When TaGeW₂Si₂ (Amm2) (P = 10 GPa) is calculated with HSEsol, the density of states within about 0.2 eV of the Fermi level is 0.432 states/eV per atom. When Ti₄Zr₄CN (C2/m) is calculated with HSE06 hybrid DFT, the computed band gap is 0.00 eV. When K₅CuO₂Te (P4/mmm) is calculated with MACE-MPA-0 (machine-learned potential), the shear modulus (Hill average) is 8.84 GPa, the Young's modulus (Hill average) is 23.52 GPa, the elastic constant C11 is 39.72 GPa, the elastic constant C12 is 10.04 GPa, the elastic constant C13 is 15.49 GPa and the elastic constant C33 is 48.62 GPa. We ran SOGGA on Ta₂NbW₅ (Fmm2) and found that its computed band gap is 0.00 eV. When xenon (Im-3m) is calculated with HSE06+D3, the onset of strong absorption (10 per μm) is 7.989 eV, the reflectance at 589 nm is 3.281 %, the refractive index at 589 nm is 1.442, the extinction coefficient at 589 nm is 0.000, the refractive index at 193 nm is 1.610 and the extinction coefficient at 193 nm is 0.000. As measured, Xe (solid, Fm-3m) has a refractive index of 1.485 (at 589 nm, 80 K). We ran rVV10 on Ca₄PdCuZn₂ (P-6m2) and found that its density of states within about 0.2 eV of the Fermi level is 0.696 states/eV per atom, its shear modulus (Hill average) is 11.70 GPa, its Young's modulus (Hill average) is 31.05 GPa, its elastic constant C11 is 58.76 GPa, its elastic constant C12 is 37.05 GPa and its elastic constant C13 is 17.92 GPa. When V₂Pt₃ (Immm) (P = 6 GPa) is calculated with BEEF-vdW, the density of states within about 0.2 eV of the Fermi level is 0.873 states/eV per atom. When Zr4Te5S (C2/m) (-1.5% biaxial strain in the (010) plane) is calculated with r2SCAN meta-GGA, the volume is 26.2 Å³/atom. When PdNiGe2 (P21/m) (at 6 GPa) is calculated with vdW-DF2, the density of states within about 0.2 eV of the Fermi level is 0.388 states/eV per atom. When barium indium oxide (P2₁/c) is calculated with SevenNet-l3i5 (machine-learned potential), the lowest optical phonon at the zone centre (negative if imaginary) is -105.1 cm⁻¹. We ran MS0 on silver chromium thiophosphate (P2/c) (remark: not the ground state) and found that its magnetic moment is 0.30 μB/atom. We ran r2SCAN meta-GGA on B20 chromium monogermanide (P2₁3) (P = 6 GPa) and found that its magnetic moment is 0.91 μB/atom.